Calculated properties

| Compound | Space group | System | Theory | Remark | Result |
|---|---|---|---|---|---|
| NbV2Ga2 | - | (001) film, about 10 Å thick ({110} on the underlying tetragonal axes), with Ta for the outermost V | HSE06 | doubtful: the cells may be in different spin or electronic states, so their differences needn't come from the stated change | electronic density of states near the Fermi level (within about 0.2 eV) 0.543 states/eV per atom |
| Ag4SiSe4 | Cm | (010) surface, 17.6 Å film | r²SCAN | - | E_surf 0.23 J/m^2 |
| monoclinic In2Te | C2/m, No. 12 | (110) face, 12.4 Å film | PBEsol | - | work function Φ 4.22 eV |
| orthorhombic Rh6Zn5B | Immm, No. 71 | - | r2SCAN+SOC | - | electronic density of states near the Fermi level (within about 0.4 eV) 0.618 states/eV per atom |
| tetragonal Hf3TiPd2 | P4mm, No. 99 | V_Pd (q = 0) center (13-fold site), 24-atom cell, from the pure elements | PBEsol | - | formation enthalpy 2.59 eV |
| orthorhombic Mn3Fe2Co3 | Pmm2, No. 25 | - | rev-vdW-DF2 | doubtful | electronic density of states near the Fermi level (within about 0.4 eV) 1.313 states/eV per atom; DOS spin polarization near E_F 11.31 %; maximum atom-resolved spin moment 1.120 μB |
| trigonal CoAg3C6N6 | P-31m, No. 162 | - | PBEsol+DMFT | - | maximum dynamically screened moment of a d shell in the paramagnetic state 0.000 μB; largest equal-time local magnetic moment of any d shell 1.264 μB |
| Ni2Cu | I41/amd | - | PBEsol+DMFT | - | maximum dynamically screened moment of a d shell in the paramagnetic state 0.310 μB; largest equal-time local magnetic moment of any d shell 1.020 μB; quasiparticle mass enhancement factor m*/m_b 2.234 |
| cubic Sr2SiGeS6 | Fm-3m, No. 225 | - | r²SCAN | - | bulk modulus K 70 GPa |
| monoclinic W2ReS4Se2 | Cm, No. 8 | 2D form, 2 layers | SG4 | doubtful | work function Φ 3.94 eV |
| orthorhombic YZrZn | Cmcm, No. 63 | Hf_Zr center, 1 in 12 | vdW-DF-cx | - | electronic density of states near the Fermi level (within about 0.4 eV) 0.859 states/eV per atom |
| Ti2CF2 | - | V_Ti (q = 0) center in a sheet, 45-atom cell | PBEsol | - | electronic density of states near the Fermi level (within about 0.4 eV) 0.308 states/eV per atom |
| cubic Sr3PbO5 | P-43m, No. 215 | - | MS1 | - | electron effective mass 0.39 m_0 |
| monoclinic iron(II) niobate (FeNb2O6) | C2/m, No. 12 | (010) face, 5.6 Å film | r2SCAN+rVV10 | - | E_surf 1.18 J/m^2 |
| tetragonal Cd2SnSiAs4 | I-4, No. 82 | (100) face, 12.0 Å film | PET-OMat-S (machine-learned potential) | - | E_surf 0.54 J/m^2 |
| MgCoCuO4 | Imma | neutral Co vacancy, 28-atom cell | EV93 | doubtful: the moment doesn't fit the electron count, so bands are partly filled on this k-mesh | total spin magnetic moment of the cell 8.295 μB; maximum atom-resolved spin moment 0.800 μB |